First-principles data

FeIr5 (Cmmm), -1.2% uniaxial strain along [100] by v2-sregTM => net magnetic moment 0.0 μB/atom